Ta3N5 in Cmcm, Re on Ta's site, on the 8f site with 6 N neighbours at a mean 2.09 Å; HSE06; d_min(Re–N), q = -1 2.01 angstrom; off-centre displacement of the Re atom at charge -1 0.06 angstrom